DFT results

Formula; Space group; System; Functional; H···N distance to the nearest acceptor that the N–H bond points toward [Å]; N···N separation in the N–H···N contact with the nearest acceptor that the bond faces [Å]; θ(N-H...N) to the closest acceptor in front of the N-H bond [°]
wurtzite AlN; P63mc; interstitial H next to interstitial N, charge +1, C1 symmetry, atom: the defect's H, with 1 N as neighbours; DFT-r2SCAN; 2.05; 2.95; 145